MoIrCuAl6 (100) surface [#107], 8.0 Å film; DFT (LDA); surface energy: 1.5 J/m2
NaAgCl2 (110) surface [#123], 8.3 Å film; DFT (LDA) (remark: doubtful: it includes the strain energy of another functional's geometry); surface energy: 0.3 J/m2